Crystal, System, Method, Remark, Result
bare monoclinic HfO2(-111), "C atom (in C4H10Ga; bonded to 2 H, C and Ga; one of 2 alike) of the adsorbed product of the step GaEt3 → GaEt2* + Et*, coverage 0.76 per nm²", r2SCAN+rVV10, the product may have lower forms, C-H bond distance 1.09 angstrom; d(C–C) 1.53 angstrom; C-Ga bond distance 1.97 angstrom; height z (z = 0 at the top heavy atom of the adsorbate-free surface) 2.2 angstrom
α-cristobalite SiO2(101) with 2.4 OSiMe3 and 2.4 OH per nm², "C atom (in a molecule with no bond to the surface; bonded to 3 H and O; one of 3 alike) of intact adsorbed Si(nPr)(OMe)3, coverage 0.61 per nm²", r2SCAN+rVV10, one of several forms of this termination, C-H bond distance 1.09 angstrom; C-O bond distance 1.43 angstrom; height z (z = 0 at the top heavy atom of the adsorbate-free surface) -1.5 angstrom